Simulation summary

4H-carborundum, Ti$_{\mathrm{Si}}$-C$_{\mathrm{Si}}$ associate, 4H polytype, charge -1, spin 1/2, on the quasi-cubic site of Si and the quasi-cubic site of Si, about C1 symmetry, nucleus: Si with 4 C at 1.83 to 1.90 Å, 3.16 Å from the atom with the most spin by hybrid DFT (HSE06) (remark: the isotropic part lacks core polarization) -> Fermi-contact hyperfine coupling a for silicon-29 -35.8 MHz, ²⁹Si anisotropic hyperfine parameter b (with A∥ = a + 2b) -2.00 MHz
elemental silicon-I, V$_{\mathrm{Si}}$-Bi$_{\mathrm{Si}}$ associate, charge +1, spin 1, about Cs symmetry, nucleus: Si with 4 Si at 2.35 to 2.36 Å, 3.82 Å from the atom with the most spin, mean of 4 alike by DD-PBE0 on HSE06 geometries (remark: the ground state is unsure; the isotropic part lacks core polarization) -> Fermi-contact hyperfine coupling a for silicon-29 -9.35 MHz, ²⁹Si anisotropic hyperfine parameter b (with A∥ = a + 2b) -1.93 MHz